According to vdW-DF-cx, triclinic Al7P3Sb3As (P1) (remark: doubtful: it includes the strain energy of another functional's geometry) has an Al7P3As4–Al7P3Sb4 mixing energy (C2 endmembers as reference) of 4.602 meV atom⁻¹.